First-principles data

According to r2SCAN+rVV10, MnP-type platinum monogermanide (uniaxial [010] strain of -1%) has a density of states within about 0.2 eV of the Fermi level of 0.238 states/eV per atom.

At the MS2 level, RbSnBr₂I in #123 (remark: doubtful: it includes the strain energy of another functional's geometry) shows an energy of formation of -1.2 eV per atom.

At the LDA level, ThCr2Si2-type LaPd₂As₂ ((001) in-plane biaxial strain of -2%) shows a strain normal to the (001) plane of 2.620 %.

At the Stillinger-Weber (force field) level, Cd₄SSeTe₂ in #6 (at p = 1 GPa) shows a volume of 29 Å³ per atom.

At the r2SCAN level, Ta₃Re₇ in #156 shows a volume of 16 Å³ per atom.

At the PW91 level, AlB₂N₂P in #156 shows a mean electron mass of 0.53 electron masses.

According to PBE, TaCu in #221 has an energy of formation of 0.2 eV per atom.

According to r2SCAN, Zn₄GeSi₃N₈ in #81 ((110) in-plane biaxial strain of +0.8%) has a volume of 11 Å³ per atom.

According to PBEsol, Fe2CoNiB2 in Pma2 (+1.5% biaxial strain in the (001) plane) has a net moment of 0.8 μB per atom.

At the PBEsol level, VRuSi in #216 shows a density of states within about 0.2 eV of the Fermi level of 1.484 states/eV per atom, a mean Fermi velocity of 2.314 10⁵ m/s, a shear modulus (Hill average) of 38.61 GPa, a Young's modulus (Hill average) of 108.8 GPa, an elastic constant C11 of 237.7 GPa and an elastic constant C12 of 179.8 GPa.

At the WC level, a two-dimensional crystal of W₂Se₃Te (biaxially strained in plane by +1.6%) shows a mean electron mass of 0.33 electron masses.

Measurements on Co (Fm-3m) find a saturation moment per atom of 1.7 μB (fcc, bulk phase value). At the r2SCAN level, fcc cobalt metal shows a net moment of 1.8 μB per atom.